{"formula": "IrLa₈Pt₂Ru", "sg": "P2/m, #10", "xc": "r2SCAN", "D(E) averaged from about 0.4 eV below to about 0.4 eV above E_F [states/eV per atom]": 0.934}
{"formula": "hafnium dodecaboride (HfB₁₂)", "sg": "Fm3̄m, #225", "case": "Ga_B center, doped with 8.33% gallium", "xc": "PBEsol", "D(E) averaged from about 0.4 eV below to about 0.4 eV above E_F [states/eV per atom]": 0.121}
{"formula": "CaHfP₄Y₂", "sg": "P2/m, #10", "xc": "PBEsol", "D(E) averaged from about 0.4 eV below to about 0.4 eV above E_F [states/eV per atom]": 0.172}
{"formula": "Pt₄Sc₅Sn", "sg": "P4/mmm, #123", "case": "Ti_Sc center (site 3 of 3), 1 out of 20", "xc": "PBEsol", "D(E) averaged from about 0.4 eV below to about 0.4 eV above E_F [states/eV per atom]": 0.724}
{"formula": "CGe₅Si₄", "sg": "Imm2, #44", "case": "Al_Si center (site 1 of 4), 1 out of 20", "xc": "HSE06", "D(E) averaged from about 0.4 eV below to about 0.4 eV above E_F [states/eV per atom]": 0.082}
{"formula": "La₂MgOY", "sg": "P4/mmm, #123", "case": "neutral Y_Mg center, supercell size: 40 atoms", "xc": "LDA", "D(E) averaged from about 0.4 eV below to about 0.4 eV above E_F [states/eV per atom]": 0.817}
{"formula": "CoFe₃Ni₆", "sg": "P2₁/m, #11", "xc": "PBEsol", "D(E) averaged from about 0.4 eV below to about 0.4 eV above E_F [states/eV per atom]": 0.882, "spin polarisation near the Fermi level [%]": -48.06, "Voigt–Reuss–Hill shear modulus [GPa]": 102.3, "Young's modulus (Voigt–Reuss–Hill average) [GPa]": 265.9, "maximum atom-resolved spin moment [μ_B]": 2.707, "Hill-averaged Poisson ratio": 0.299}
{"formula": "Ca₂PdPtSn₄", "sg": "Amm2, #38", "xc": "HSE12s", "D(E) averaged from about 0.4 eV below to about 0.4 eV above E_F [states/eV per atom]": 0.283}